Relaxed structures from a DFT study of these cases:
- interstitial Cl in Ag (Fm-3m)
- a neutral Ag vacancy in Ag (Fm-3m)
- Cl trapped at a vacancy in Ag (Fm-3m)
- Cl migration by the interstitial mechanism in Ag (Fm-3m)

They can include metastable forms, forms that only their symmetry keeps from distorting, and reference structures, such as a clean host or a free molecule. Many lattices were held, and may come from another functional. Learned potentials proposed many of the starting structures, and made any amorphous part.

A supercell (108 Ag and 1 Cl atoms), relaxed in r2SCAN:
109
Lattice="0 -12.3139 0 -12.3139 0 0 0 0 -12.3139" pbc="T T T"
Ag -7.721 -10.268 -10.263
Ag -4.116 -10.264 -10.262
Ag -0.41 -10.266 -10.258
Cl -10.206 -10.242 -10.26
Ag -6.079 -8.111 -10.262
Ag -2.118 -8.133 -10.261
Ag -10.277 -7.747 -10.262
Ag -8.12 -6.086 -10.262
Ag -4.098 -6.115 -10.262
Ag -0.1 -6.081 -10.262
Ag -10.264 -4.11 -10.262
Ag -6.114 -4.103 -10.262
Ag -2.095 -4.103 -10.262
Ag -8.128 -2.122 -10.262
Ag -4.097 -2.096 -10.262
Ag -0.089 -2.126 -10.262
Ag -10.275 -0.434 -10.261
Ag -6.077 -0.106 -10.262
Ag -2.118 -0.081 -10.261
Ag -8.193 -8.194 -8.193
Ag -4.101 -8.188 -8.187
Ag -0.016 -8.193 -8.192
Ag -6.137 -6.138 -8.183
Ag -2.072 -6.139 -8.183
Ag -8.187 -4.105 -8.188
Ag -4.105 -4.106 -8.182
Ag -0.024 -4.105 -8.185
Ag -6.138 -2.074 -8.183
Ag -2.071 -2.072 -8.183
Ag -8.193 -0.017 -8.193
Ag -4.101 -0.025 -8.186
Ag -0.016 -0.018 -8.192
Ag -6.078 -10.263 -8.107
Ag -2.12 -10.263 -8.13
Ag -10.261 -6.084 -8.116
Ag -10.262 -2.124 -8.124
Ag -10.277 -10.267 -7.761
Ag -8.125 -10.263 -6.087
Ag -4.098 -10.263 -6.113
Ag -0.095 -10.263 -6.082
Ag -6.138 -8.184 -6.136
Ag -2.072 -8.184 -6.138
Ag -10.262 -8.122 -6.084
Ag -8.184 -6.139 -6.137
Ag -4.106 -6.144 -6.143
Ag -0.027 -6.138 -6.137
Ag -10.263 -4.104 -6.114
Ag -6.144 -4.106 -6.143
Ag -2.068 -4.106 -6.143
Ag -8.184 -2.073 -6.138
Ag -4.106 -2.068 -6.143
Ag -0.027 -2.073 -6.138
Ag -10.262 -0.093 -6.084
Ag -6.138 -0.028 -6.137
Ag -2.072 -0.029 -6.138
Ag -10.264 -10.264 -4.105
Ag -6.114 -10.263 -4.104
Ag -2.094 -10.264 -4.104
Ag -8.188 -8.189 -4.104
Ag -4.105 -8.184 -4.104
Ag -0.023 -8.187 -4.105
Ag -10.263 -6.116 -4.104
Ag -6.144 -6.144 -4.105
Ag -2.068 -6.144 -4.104
Ag -8.184 -4.106 -4.105
Ag -4.106 -4.106 -4.105
Ag -0.029 -4.106 -4.104
Ag -10.263 -2.096 -4.105
Ag -6.144 -2.069 -4.105
Ag -2.067 -2.068 -4.104
Ag -8.187 -0.024 -4.105
Ag -4.105 -0.03 -4.104
Ag -0.024 -0.025 -4.104
Ag -8.125 -10.263 -2.123
Ag -4.097 -10.264 -2.095
Ag -0.093 -10.263 -2.126
Ag -6.138 -8.184 -2.073
Ag -2.071 -8.185 -2.07
Ag -10.262 -8.124 -2.123
Ag -8.184 -6.138 -2.073
Ag -4.105 -6.144 -2.067
Ag -0.027 -6.139 -2.072
Ag -10.263 -4.103 -2.095
Ag -6.144 -4.106 -2.068
Ag -2.067 -4.106 -2.066
Ag -8.184 -2.073 -2.071
Ag -4.105 -2.068 -2.067
Ag -0.027 -2.072 -2.07
Ag -10.261 -0.092 -2.125
Ag -6.138 -0.029 -2.073
Ag -2.071 -0.027 -2.07
Ag -10.275 -10.269 -0.445
Ag -6.078 -10.263 -0.103
Ag -2.117 -10.262 -0.077
Ag -10.262 -6.084 -0.095
Ag -10.261 -2.123 -0.085
Ag -8.193 -8.194 -0.017
Ag -4.101 -8.188 -0.023
Ag -0.015 -8.194 -0.015
Ag -6.137 -6.138 -0.027
Ag -2.072 -6.14 -0.027
Ag -8.187 -4.105 -0.022
Ag -4.105 -4.106 -0.029
Ag -0.024 -4.105 -0.024
Ag -6.138 -2.074 -0.027
Ag -2.07 -2.071 -0.026
Ag -8.192 -0.017 -0.016
Ag -4.101 -0.024 -0.023
Ag -0.015 -0.017 -0.015

A supercell (107 Ag and 1 Cl atoms), relaxed in r2SCAN:
108
Lattice="0 -12.3139 0 -12.3139 0 0 0 0 -12.3139" pbc="T T T"
Ag -2.104 -2.105 -12.312
Ag -8.202 -10.255 -10.255
Ag -4.112 -10.255 -10.255
Ag -10.254 -8.203 -10.255
Ag -6.157 -8.203 -10.253
Ag -2.059 -8.202 -10.255
Ag -8.202 -6.157 -10.253
Ag -4.112 -6.158 -10.253
Ag 0 -6.158 -10.253
Ag -10.254 -4.112 -10.255
Ag -6.157 -4.113 -10.253
Ag -2.06 -4.114 -10.254
Ag -8.201 -2.06 -10.254
Ag -4.113 -2.061 -10.254
Ag -6.157 0 -10.253
Ag 0 -10.215 -10.216
Ag 0 -2.101 -10.212
Ag -10.214 0 -10.215
Ag -2.101 -0.001 -10.212
Ag -10.255 -10.255 -8.203
Ag -6.157 -10.254 -8.203
Ag -2.059 -10.255 -8.202
Ag -8.204 -8.205 -8.204
Ag -4.11 -8.205 -8.204
Ag 0 -8.19 -8.189
Ag -10.254 -6.158 -8.203
Ag -6.157 -6.158 -8.205
Ag -2.061 -6.159 -8.202
Ag -8.204 -4.111 -8.204
Ag -4.11 -4.112 -8.204
Ag 0 -4.127 -8.189
Ag -10.254 -2.06 -8.202
Ag -6.157 -2.062 -8.202
Ag -2.059 -2.06 -8.202
Ag -8.188 -0.001 -8.188
Ag -4.125 -0.001 -8.189
Ag 0.001 0 -8.204
Ag -8.203 -10.254 -6.157
Ag -4.112 -10.254 -6.157
Ag 0 -10.253 -6.158
Ag -10.253 -8.203 -6.157
Ag -6.157 -8.206 -6.157
Ag -2.061 -8.203 -6.157
Ag -8.206 -6.158 -6.157
Ag -4.109 -6.158 -6.157
Ag -0.001 -6.158 -6.157
Ag -10.254 -4.113 -6.157
Ag -6.157 -4.11 -6.157
Ag -2.061 -4.113 -6.157
Ag -8.202 -2.062 -6.157
Ag -4.111 -2.062 -6.157
Ag 0 -2.062 -6.157
Ag -10.253 -0.001 -6.158
Ag -6.157 -0.001 -6.157
Ag -2.061 -0.001 -6.157
Ag -10.254 -10.255 -4.112
Ag -6.157 -10.254 -4.112
Ag -2.059 -10.254 -4.113
Ag -8.204 -8.205 -4.11
Ag -4.11 -8.205 -4.11
Ag 0 -8.19 -4.125
Ag -10.254 -6.158 -4.112
Ag -6.157 -6.158 -4.109
Ag -2.061 -6.159 -4.112
Ag -8.204 -4.111 -4.11
Ag -4.11 -4.111 -4.111
Ag 0 -4.127 -4.126
Ag -10.254 -2.06 -4.113
Ag -6.157 -2.062 -4.112
Ag -2.059 -2.06 -4.112
Ag -8.188 -0.001 -4.126
Ag -4.125 -0.001 -4.125
Ag 0.001 0 -4.112
Ag -8.202 -10.255 -2.059
Ag -4.112 -10.255 -2.06
Ag 0.001 -10.215 -2.1
Ag -10.255 -8.203 -2.059
Ag -6.158 -8.203 -2.062
Ag -2.059 -8.203 -2.059
Ag -8.203 -6.157 -2.062
Ag -4.112 -6.158 -2.062
Ag 0 -6.158 -2.061
Ag -10.254 -4.112 -2.059
Ag -6.157 -4.112 -2.061
Ag -2.059 -4.113 -2.06
Ag -12.312 -2.101 -2.103
Ag -8.202 -2.06 -2.06
Ag -4.112 -2.06 -2.06
Ag -10.214 -0.001 -2.1
Ag -6.157 -0.001 -2.061
Ag -2.101 0.001 -2.103
Ag -6.157 -10.253 0
Ag -10.215 -10.215 -0.001
Ag -2.099 -10.214 0.001
Ag -8.188 -8.188 -0.001
Ag -4.126 -8.189 0
Ag 0.001 -8.204 0
Ag -10.253 -6.157 -0.001
Ag -6.157 -6.158 -0.001
Ag -2.061 -6.158 -0.001
Ag -8.189 -4.126 -0.001
Ag -4.126 -4.127 0
Ag 0 -4.111 -0.001
Ag -10.213 -2.1 0
Ag -6.157 -2.062 0
Ag -8.204 0 0
Ag -4.111 -0.001 0
Cl -0.012 -0.015 0
